Calculated properties

Crystal  Space group  Method  Electronic DOS in a window of about ±0.2 eV centered on the Fermi energy [states/eV per atom]
CaNiPN  P4/nmm  HSE  0.291